DFT results

| Formula | Symmetry | Method | Shear modulus [GPa] | Modulus of elasticity [GPa] |
|---|---|---|---|---|
| CsAuGeS4 | P4_2/mnm, no. 136 | DFT-r2SCAN | 5 | 13 |